Calculated properties

| Compound | Symmetry | System | Theory | Remark | Result |
|---|---|---|---|---|---|
| initially bare amorphous HfO2, then modified (O replaced by 2 F: 2.5 per nm²) | - | recoil ejection of HfF from the surface, kick along the outward normal to the group HfF as a whole, which has 2 Hf-O and 2 Hf-F bonds to the surface and whose Hf lies 1.83 Å below the highest atom, 1.19 nm² cell at 0 K | DFT-r2SCAN | a learned potential made the glass | mean Hf–O anchoring bond length, pre-kick 1.96 Å; mean Hf–F anchoring bond length, pre-kick 2.10 Å; intra-group Hf-F bond length in the unkicked structure 1.90 Å; total Bader charge of the group before recoil 1.97 e; Bader charge on the kicked Hf atom before the kick 2.66 e; mean Bader charge ⟨q_F⟩ of its bonding partners before the recoil -0.75 e |
| 4H-SiC | P63mc | S on C's site next to Ti on Si's site, 4H polytype, charge +1, spin 1/2, on the quasi-cubic site of C and the quasi-cubic site of Si, about Cs symmetry, nucleus: Ti with 4 C at 1.97 to 2.40 Å, 1 S at 2.39 Å and 1 Si at 2.64 Å, part of the defect and with the most spin | r2SCAN on HSE06 geometries | not fully relaxed | Voronoi spin population of the atom 0.678 electrons |
| cyclo[C(CH2CH3)CH2CH2CH2CH2]* → cyclo[C(CH2CH3)CH2CH2CH2CH]* + H* on Co/Si-terminated CoSi2(110) | - | - | r2SCAN+rVV10//rev-vdW-DF2 | the same calculation in rev-vdW-DF2 missed its lab check | forward barrier Ea,fwd, referenced to the adsorbed reactant 0.57 eV |
| α-Al2O3 | R-3c | Os substituting for Al (Os_Al), charge -2, spin 1/2, about C1 symmetry, nucleus: Os with 6 O at 2.08 to 2.39 Å, part of the defect and with the most spin | r2SCAN on HSE06 geometries | transition-metal guests' couplings missed their lab check; this charge is never the stable one; the orbital term is left out, and may be large; the isotropic part lacks core polarization; in a test radical the isotropic part was over 25% off the all-electron value | ¹⁸⁹Os anisotropic hyperfine parameter b (A∥ = a + 2b) 43.9 MHz |
| Nb diffusion along the Σ17 (530)[001] symmetric tilt grain boundary in bcc Mo | - | - | DFT-PBEsol | the same calculation in r2SCAN missed its lab check | activation energy for diffusion along [001] (including any defect formation energy) 3.08 eV; activation energy for diffusion along [3-50] (including any defect formation energy) 3.35 eV |
| hydroxylated rutile-phase SnO2(110) bearing 4.7 terminal and 4.7 bridging OH groups per nm² | - | reaction O-H* + Hf(NMe2)4 → O-Hf(NMe2)3* + HNMe2 (first ligand exchange), A = 1.29 nm² per surface cell | RPBE//r2SCAN+rVV10 | r2SCAN+rVV10 missed its lab check on barriers; charge probably enters the slab's conduction band, so it's sensitive to the k-mesh and method; no saddle was found; sensitive to the slab's thickness | overall reaction barrier, maximum energy rise from any state to a subsequent state, including product desorption 0.04 eV |
| Sb-site-doped InSb (F-43m) with 4.5×10²⁰ Sn atoms per cm³ (3.12% of that sublattice) | - | neutral dopants in a periodic supercell, lattice constants fixed at the undoped r2SCAN+rVV10 values, without SOC | HSE06 on r2SCAN geometries | not checked against measurements | rigid-band EV − EF of the undoped host at the same hole density 0.203 eV; DOS at the Fermi level in the rigid-band approximation (undoped host, same hole density) 3.5e+21 per eV per cm³ |
| alpha-quartz SiO2 | - | Hf substituting for Si paired with Hf substituting for Si (Hf_Si–Hf_Si), ground-state configuration in each charge state | DFT-r2SCAN | the supercell may bias an open shell's anisotropy; depends on the cell's size; not checked against measurements | lowest principal value of the elastic dipole tensor for q = +1, EF = E_VBM (positive = expansive) -2.8 eV; intermediate principal value of the elastic dipole tensor (positive = expansive) for charge state +1, Fermi level at the VBM 2.7 eV; largest eigenvalue of the defect force-dipole tensor at charge +1, with the Fermi level at the valence band edge (positive when the defect expands the lattice) 13.3 eV |
| clean (110) facet of GaAs | - | etch step CH3Cl(g) → CH3 (on 1 As) + Cl (on 1 Ga) (CH3Cl breaking its C-Cl bond), simulation cell of 1.35 nm² | HSE06-D3(BJ)//r2SCAN+rVV10 | its k-points omit Γ, so the gap may be too wide | theoretical initial thin-slab band gap including surface states 2.03 eV; E_HOMO − E_vac of the slab before reaction -5.70 eV; slab conduction band minimum (CBM) including surface states, relative to vacuum, before reaction -3.67 eV; theoretical Eg of the thin slab at the TS, surface states included 2.03 eV; theoretical gap between the highest occupied and lowest unoccupied levels of the thin slab with adsorbed products, including surface states 2.01 eV |
| Rh(111) (clean surface) | - | ordered monolayer of the phosphonic acid C18H39O3P (R-PO(OH)2 → RPO3H* + ½ H2, R = octadecyl), grafting density 4.6 molecules/nm², 2 per simulation cell | rev-vdW-DF2 | this kind of calculation missed its lab check; such tilts were far too large | average tilt of the tails away from the perpendicular to the surface 35.5 ° |
| zinc-blende InP | F-43m | In on the P site (In_P), charge +1, spin 3/2, about Td symmetry, nucleus: In with 4 P at 2.55 to 2.57 Å, 6.49 Å from the atom with the most spin, mean of 12 alike | DD-PBE0 on HSE06 geometries | - | Voronoi spin population of the atom 0.014 electrons |
| GaN(10-10) surface passivated with one fluorine atom on every top-layer gallium and one hydrogen atom on every top-layer nitrogen | - | etch step *Ga + *NH + HF(g) + HF(g) → *Ga-F + *NH-H + HF(g) (HF splitting its H-F bond over Ga and NH, with a second HF as the proton's relay), simulation cell of 0.99 nm² | r2SCAN+rVV10 | the saddle covers only a later part of the step; charges from the smooth valence density | net atomic charge of the reacting Ga in the TS from Bader analysis 1.83 e; net atomic charge of the reacting N in the TS from Bader analysis -1.57 e |